{"formula": "Ga2O3 (amorphous)", "case": "reaction Ga-O + H2 → Ga-H + H-O of one molecule with one Ga-O bond, avg. over 3 typical bond sites", "xc": "rev-vdW-DF2 on r2SCAN+rVV10 geometries", "remark": "the same calculation in r2SCAN+rVV10 missed its lab check on reaction energies; a learned potential made the glass; the search is unsure in glasses with a metal; reducing the cations instead may be far more favourable; at some sites the attacked bond doesn't fully break", "energy change on reaction, starting from the free gas and the gas-free glass (negative when favoured) [eV]": 1.12}
{"formula": "Te_P-doped InAlP2 (P-4m2) at 3.12% site fraction, 6.8×10²⁰ Te/cm³", "case": "ordered alloy, neutral dopants in a periodic supercell, undoped r2SCAN lattice parameters, without SOC", "xc": "LAK on r2SCAN geometries", "remark": "not checked against measurements", "impurity scattering potential for electrons (rms matrix element times cell volume) at q = 1.11 Å⁻¹ and 0.14 eV from the conduction band edge [eV Å³]": 89}